Computed values

alpha-MoSi₂; DFT (PBEsol); net magnetic moment μ 0.00 μ_B/atom
Tl₆ThI₁₀ (space group P1̄); r2SCAN+rVV10; net magnetic moment μ 0.00 μ_B/atom
WC-type TaN; DFT (PBE); mass per unit volume 14.82 g/cm³; energy relative to competing phases 31 meV atom⁻¹; E_coh 7.84 eV atom⁻¹; DOS(E_F) 0.03 per eV per atom; vs expt.: TaN (hexagonal, P-62m): density = 14.36 g/cm³ (theoretical (X-ray) density), cohesive energy = 7.8 eV per atom (atomization enthalpy at 298 K, thermochemical cycle)
Mo₅FeB₂ (space group I4/mcm); DFT (r2SCAN); net magnetic moment μ 0.00 μ_B/atom
Mn₄Co₄N (space group P4/mmm); DFT (r2SCAN) (remark: the magnetic order is undecided); maximum magnetic moment on an individual atom 3.18 μB; saturation magnetic polarisation J_s 1.27 T; abs(P(E_F)) 57 %; lowest energy among non-FM spin configurations, referenced to FM -1 meV per magnetic atom
V₁₁Al₅ (space group Pm3̄m); DFT (r2SCAN); average volume per atom 14.3 Å³/atom
Li₃NbO₄ (space group Pmn2₁); G0W0 with the Bethe-Salpeter equation (from r2SCAN) (remark: estimated for the indirect exciton, with the direct one at 5.95 eV); computed optical bandgap at the G0W0/BSE level 5.73 eV
Bi₄Se₃S₃ (space group P2₁/m), gap: HSE06, wavelength: 589, thickness: 500; an independent-particle absorption spectrum (r2SCAN+rVV10, shifted to HSE06's gap); computed optical absorption edge minus bandgap 0.18 eV; difference in optical absorption threshold between polarizations 0.36 eV; α at λ = 589 nm 7.12 per μm; photovoltaic efficiency limit for an absorber thickness of 500 nm 24.9 %; refractive index n (λ = 589 nm) 4.93; birefringence at 589 nm 0.739